Calculated properties

crystal & symmetry & system & method & remark & result \\
\hline
Sn3ZnRh4Sr2 & C222, orthorhombic & - & HSE06 hybrid DFT & - & density of electronic states g(E) within roughly 0.4 eV on either side of the Fermi level 0.355 states/eV per atom \\
Mn3CrS6 & R-3, rhombohedral & Pb_{Mn} defect (site 2 of 2), site fraction 1/9 & GGA-PBEsol & - & density of electronic states g(E) within roughly 0.4 eV on either side of the Fermi level 0.684 states/eV per atom; spin polarization P close to the Fermi level -24.77 %; total spin magnetic moment of the cell 13.13 Bohr magnetons; largest single-site spin moment (m_max) 2.594 Bohr magnetons \\
Tl5LaS4 & P-1, triclinic & neutral V_{S} defect (next to 2 La and 4 Tl), 30-atom supercell, referenced to the pure elements & r²SCAN+rVV10 & - & defect formation enthalpy ΔH_f 3.36 eV \\
Al2CoRu & Cmmm, orthorhombic & - & GGA-PBEsol & doubtful: it relaxed to a cell whose proportions differ from the given one's by over 8% & bulk elastic modulus 203 GPa \\
Hf2RuSi2 & P4/mbm & (100) surface, 15.6 Å film & r²SCAN+SOC & - & WF 4.16 eV \\
Mo6W3Nb2 & C2/m, monoclinic & - & r2SCAN meta-GGA & - & density of electronic states g(E) within roughly 0.4 eV on either side of the Fermi level 0.505 states/eV per atom \\
Y3SeS2 & P-3m1, trigonal & neutral V_{Y} defect (next to 6 S), 24-atom supercell & HSE12 & - & density of electronic states g(E) within roughly 0.4 eV on either side of the Fermi level 0.330 states/eV per atom \\
AlGaNSb & Cc, monoclinic & neutral V_{N} defect, 40-atom supercell, referenced to the pure elements & HSE06 hybrid DFT & doubtful: it includes the strain energy of another functional's geometry & defect formation enthalpy ΔH_f 2.01 eV \\